With PET-OMat-S (machine-learned potential), we obtain for delta-AuSn [P6<sub>3</sub>/mmc] (uniaxial strain ∥ [11-20]: -0.5%) (remark: without LO-TO splitting) an ω<sub>max</sub>(Γ) of 152 cm-1.
Calculations on GaAl2AsBi2 [P3m1] with PBEsol (remark: without LO-TO splitting) yield an ω<sub>max</sub>(Γ) of 342 cm-1.
With r2SCAN+D3(BJ), we obtain for gittinsite (CaZrSi<sub>2</sub>O<sub>7</sub>) (remark: without LO-TO splitting) an ω<sub>max</sub>(Γ) of 1045 cm-1.
Calculations on CaCu<sub>2</sub>SiS<sub>4</sub> [I-42m] (uniaxial strain ∥ [100]: +0.8%) with PBEsol (remark: without LO-TO splitting) yield an ω<sub>max</sub>(Γ) of 510 cm-1.
With r2SCAN+D3(BJ), we obtain for BiInSb<sub>2</sub>S<sub>6</sub> [Cm] (under 2 GPa) (remark: without LO-TO splitting) an ω<sub>max</sub>(Γ) of 307 cm-1.
Calculations on Sc<sub>2</sub>Se<sub>3</sub> (scandium selenide) [P2<sub>1</sub>/m] with LDA (remark: without LO-TO splitting) yield an ω<sub>max</sub>(Γ) of 314 cm-1.
With MACE-MPA-0 (machine-learned potential), we obtain for ZnHgC4N4Se3S [P1] (remark: doubtful: it relaxed to a cell whose proportions differ from the given one's by over 8%; without LO-TO splitting) an ω<sub>max</sub>(Γ) of 2175 cm-1.
With PET-OMat-S (machine-learned potential), we obtain for Mg2Zn2SeTe3 [P-4m2] (remark: without LO-TO splitting) an ω<sub>max</sub>(Γ) of 299 cm-1.